Computed values

Formula & System & Functional & Remark & E$_{B}$(Ga 2p3/2) − E$_{B}$(substrate Ga 2p3/2) [eV] & Ga 2p3/2 initial-state shift vs. the substrate line [eV] & Core-hole screening contribution to the Ga 2p3/2 BE shift relative to the substrate signal [eV] \\
\hline
amorphous InGaZnO$_{4}$ surface at a coverage of 6.9 OH per nm² & surface Ga atom (bonded to 3 O, and to O of the adsorbate; 1.3 Å below the adsorbate-free surface's top heavy atom) beside intact adsorbed CO2, surface coverage 0.86 nm⁻² & r2SCAN ΔSCF on r2SCAN+rVV10 geometries & its lab check passed, but had no case like this; one small patch, and a learned potential made the glass; the surface is metastable, as it has a lower form; at best metastable, as a reacted form is lower; a bond of the surface opens & 0.73 & 0.26 & 0.47 \\